First-principles data

Crystal	Space group	Case	Functional	Result
monoclinic BaSb2	P21/m, #11	-	DFT (r2SCAN)	G-modulus 16 GPa; Young's modulus E 41 GPa
tetragonal MgNi5Be4	P4/mmm, #123	-	DFT (r2SCAN)	volumetric mass density 6.11 g/cm^3; ΔE vs. competing phases 24 meV atom⁻¹; atomization energy per atom 4.39 eV atom⁻¹; density of states at the Fermi level 0.30 per eV per atom
monoclinic Ba2GaGeN	P21/m, #11	-	Boltzmann equation in r²SCAN+rVV10	coherence fraction κC/(κP + κC) at 300 K in vdW-corrected r2SCAN 3.84 %; lattice thermal conductivity anisotropy ratio κ_max/κ_min at 300 K (BTE, r2SCAN) 1.99; lowest principal lattice thermal conductivity at 300 K from the phonon Boltzmann equation with r2SCAN force constants 1.94 W/m-K; r2SCAN+vdW average phonon linewidth-to-frequency ratio at 300 K 2.1 %; orientation-averaged phonon thermal conductivity at 300 K from r²SCAN Boltzmann transport calculations 2.79 W/m-K
trigonal GaSiO3	P-31m, #162	temperature: 300, mass of: Ga, mass: 27.0	Boltzmann equation in r²SCAN, with Ga's mass set to 27	directionally averaged κL at 300 K from the r2SCAN phonon BTE with one element's mass altered 64.60 W/m-K; largest principal value of the r2SCAN BTE lattice thermal conductivity tensor at 300 K with the mass of one element artificially altered 79.64 W/m-K; lowest directional κL at 300 K (r2SCAN, phonon BTE, mass of one element altered) 34.52 W/m-K; ratio of maximum to minimum directional lattice thermal conductivity at 300 K from the Boltzmann transport equation with r2SCAN and an altered atomic mass for one element 2.31; κ_lat (avg., isotopically pure, 300 K, r2SCAN-BTE, mass of one element modified) 65.17 W/m-K; r²SCAN BTE mode-averaged phonon linewidth normalized by frequency at 300 K with mass substitution on one element 0.60 %
Ti5Al2C3	R-3m	-	r²SCAN, from the optical spectrum	intraband plasma frequency 3.47 eV
Ru2O5	C2/c	(20-1) surface	DFT (r2SCAN)	work function Φ 6.49 eV
monoclinic Pd8GaGe2	C2/m, #12	-	DFT (r2SCAN)	V/N 15.1 Å^3/atom
rhombohedral Ti3ON	R3c, #161	-	DFT (r2SCAN)	r2SCAN square-wire resistivity ρ (w = 8 nm, T = 300 K, any SOC correction included) 78.1 uOhm cm; Drude relaxation time at 300 K (r2SCAN, with any spin-orbit correction) 7.0 fs; phonon-limited resistivity at 77 K from the Ziman formula (r2SCAN, including any spin-orbit correction) 5.22 uOhm cm; plasma frequency (r2SCAN, with any SOC correction) 3.10 eV; r2SCAN phonon-limited temperature coefficient of resistivity α at 300 K with any correction for spin-orbit coupling 0.433 % per K; resistivity anisotropy ρ_max/ρ_min (r2SCAN, with any spin-orbit correction) 1.19